Calculated properties

Within the study of a defect (r2SCAN+rVV10, against HSE06's band edges, with one trapped carrier's self-interaction removed), substitutional K on the Ra site (K_Ra) in Ra₄GeSiS₈ (Pmc2₁) is found to have an acceptor PL peak energy of 2.12 eV and a defect formation energy E_f (EF at midgap, most favorable chemical potentials) of -0.33 eV.